{"compound": "Sc2Zr5O13", "space_group": "R3", "method": "r2SCAN", "volume [Å³/atom]": 11.5}
{"compound": "PdB₂O₄", "space_group": "I4̄2d", "method": "r2SCAN", "energy of formation [eV/atom]": -1.99}
{"compound": "Sc₃CuGa₂", "space_group": "P3̄m1", "method": "r2SCAN", "shear modulus [GPa]": 44, "Young's modulus [GPa]": 113}
{"compound": "BaRhHf₇O₁₆", "space_group": "R3", "method": "r2SCAN0", "volume [Å³/atom]": 12.4}
{"compound": "TiIrGe", "space_group": "Pnma", "system": "(100) facet", "method": "r2SCAN", "adsorption energy of F by r2SCAN [eV]": -2.388}
{"compound": "CoGa₄", "space_group": "Im3̄m", "method": "r2SCAN", "volume [Å³/atom]": 16.7}
{"compound": "elpasolite Cs₂NaGdBr₆", "method": "r2SCAN", "remark": "the magnetic order is undecided", "largest atomic moment [μB]": 6.97, "magnetisation [T]": 0.22, "lead of parallel spins over the best other order [meV per magnetic atom]": 0.0}
{"compound": "Fe3Pt4Al", "space_group": "Pmmm", "system": "(112) surface", "method": "r2SCAN", "work function [eV]": 4.76}
{"compound": "Nb₃Te₂", "space_group": "I4/mmm", "system": "(001) facet", "method": "RPBE", "adsorption energy of H by RPBE [eV]": 0.29}
{"compound": "Tl₂₄Zn₇SnCl₄₀", "space_group": "Cm", "system": "spin polarisation off", "method": "HSEsol", "volume [Å³/atom]": 28.1}
{"compound": "Nd4MgIr", "space_group": "F-43m", "method": "PBEsol", "remark": "4f moments left out", "net moment [μB/atom]": 0.00}
{"compound": "HfNb6Mo2", "space_group": "C2/m", "system": "(010) surface", "method": "r2SCAN", "remark": "on (010), next to Hf and Nb", "barrier to splitting adsorbed H2O in r2SCAN [eV]": 0.17, "transition-state energy for splitting H2O in r2SCAN [eV]": -0.71}
{"compound": "La₇Bi₃N₂", "space_group": "I4/mmm", "method": "r2SCAN+rVV10", "bulk modulus [GPa]": 64}
{"compound": "MnGa₂O₄", "space_group": "Fd3̄m", "system": "(100) facet", "method": "HSE06, as a correction to r2SCAN+rVV10", "ionisation energy by HSE06 [eV]": 5.90, "electron affinity by HSE06 at the most stable face [eV]": 2.68}
{"compound": "Ni₂Ir", "space_group": "Immm", "system": "(110) facet", "method": "r2SCAN", "work function [eV]": 5.21}
{"compound": "HfTe7Se8O32", "space_group": "P1", "method": "r2SCANh", "energy of formation [eV/atom]": -1.04}